Computed values

[r2SCAN] monoclinic Zn₃CuSc₆ (space group P2₁/m, No. 11): DOS(E_F) = 0.77 per eV per atom
[r2SCAN+rVV10] orthorhombic Sn₃PbSe₄ (space group Cmmm, No. 65): DOS(E_F) = 0.013 per eV per atom
[r2SCAN] Hf3Au4 (space group I4/mmm): DOS(E_F) = 0.35 per eV per atom
[r2SCAN+rVV10] Ba2Pt4SnBi3 (space group P-4m2): DOS(E_F) = 0.55 per eV per atom
[r2SCAN] hexagonal Rh₆MgSiP₃ (space group P6̄m2, No. 187): DOS(E_F) = 0.41 per eV per atom
[r2SCAN] orthorhombic Cu₅Pt₂Ge (space group Pbam, No. 55): DOS(E_F) = 0.36 per eV per atom
[r2SCAN+rVV10] monoclinic BiSn₂Ba (space group Cm, No. 8): DOS(E_F) = 0.45 per eV per atom
[r2SCAN] rhombohedral Zn₁₂Mg₅Sr₂ (space group R3̄m, No. 166): DOS(E_F) = 0.33 per eV per atom
[r2SCAN] monoclinic Pu₃AuNa₄S₈ (space group C2/m, No. 12): DOS(E_F) = 0.35 per eV per atom
[r2SCAN] trigonal ordered ZnGa₀.₂₅Al₁.₇₅ (space group P3̄m1, No. 164): DOS(E_F) = 0.34 per eV per atom
[r2SCAN] cubic ordered Sr₀.₅Ca₀.₅Au₃ (space group Pm3̄, No. 200): DOS(E_F) = 0.29 per eV per atom
[r2SCAN] monoclinic Ru₂Y₂B₂C (space group C2/m, No. 12): DOS(E_F) = 0.35 per eV per atom
[r2SCAN] monoclinic ordered PdGa₀.₅Al₀.₅ (space group P2₁, No. 4): DOS(E_F) = 0.25 per eV per atom
[r2SCAN] orthorhombic Co₂MgY₂ (space group Immm, No. 71): DOS(E_F) = 0.55 per eV per atom
[r2SCAN] orthorhombic Au₅Pd₆V (space group Immm, No. 71): DOS(E_F) = 0.41 per eV per atom
[r2SCAN] rhombohedral Ni₂Se₃ (space group R3̄c, No. 167): DOS(E_F) = 0.49 per eV per atom
[r2SCAN] trigonal Zr₃CBiN (space group P3̄m1, No. 164): DOS(E_F) = 0.44 per eV per atom
[r2SCAN] Mg3AgGa (space group C2/m): DOS(E_F) = 0.33 per eV per atom
[r2SCAN] rhombohedral Nb₃TaCa₃N₈ (space group R3̄m, No. 166): DOS(E_F) = 0.25 per eV per atom
[r2SCAN] Au4Zn2In (space group R-3m): DOS(E_F) = 0.26 per eV per atom
[r2SCAN] tetragonal Sc₅CN₄ (space group I4/m, No. 87): DOS(E_F) = 0.28 per eV per atom
[r2SCAN] trigonal Cu₂CaSrGe₂ (space group P3̄m1, No. 164): DOS(E_F) = 0.62 per eV per atom
[r2SCAN] orthorhombic RhTa₅ (space group Cmmm, No. 65): DOS(E_F) = 0.65 per eV per atom
[r2SCAN] monoclinic TaTi₅C₃ (space group C2/m, No. 12): DOS(E_F) = 0.53 per eV per atom
[r2SCAN] rhombohedral ReV₄ (space group R3̄m, No. 166): DOS(E_F) = 1.12 per eV per atom
[r2SCAN] tetragonal CuNi₃ (space group I4/mmm, No. 139): DOS(E_F) = 0.84 per eV per atom
[r2SCAN+U] monoclinic RhNiLa₂O₆ (space group C2/m, No. 12): DOS(E_F) = 0.079 per eV per atom
[r2SCAN] tetragonal Al₆CuCa (space group P4/mmm, No. 123): DOS(E_F) = 0.18 per eV per atom
[r2SCAN+rVV10] monoclinic InZnBa₂N (space group P2₁/m, No. 11): DOS(E_F) = 0.48 per eV per atom
[r2SCAN] monoclinic CoZr₃Ge₃ (space group C2/m, No. 12): DOS(E_F) = 0.43 per eV per atom
[r2SCAN] monoclinic Sn₇Ag₄Ca₃ (space group C2/m, No. 12): DOS(E_F) = 0.32 per eV per atom
[r2SCAN] orthorhombic Pt₃PdLa₃ (space group Imm2, No. 44): DOS(E_F) = 0.63 per eV per atom